Calculations on a (101)-oriented surface of CdPd2La2 [P4/mbm, tetragonal] (3.5 Å slab) with r2SCAN+rVV10 yield a computed band gap of 0.00 eV.
Calculations on a neutral vacancy on the O sublattice (V_O) (site 4 of 4) in Sn2HfBa3O9 [P4/mmm, tetragonal] (vs. pure elements, 30 atoms/cell) with PBEsol yield a formation energy of 4.25 eV.
Calculations on SnZnO2 [Cm, monoclinic] with LDA (remark: doubtful: it includes the strain energy of another functional's geometry) yield a formation energy of -1.54 eV/atom.
With vdW-DF-C09, we obtain for the (11-20) surface of Al2PAs [P3m1] (9.9 Å film) a computed smallest direct gap of 1.840 eV.